When Mo5RuGe2 [P-4m2] is calculated with MACE-MPA-0 (machine-learned potential), the bulk modulus B_0 is 278 GPa.